Computed values

compound, space group, system, functional, remark, ω_max(Γ) [cm⁻¹]
intermetallic Ir₂TiAl₄, R3̄m, in the Ir₂CuAl₄ lattice, PET-OMAD-S (machine-learned potential), without LO-TO splitting, 416
ordered CdS₀.₂₅Se₀.₇₅, Pmn2₁, -, GGA-PBEsol, without LO-TO splitting, 267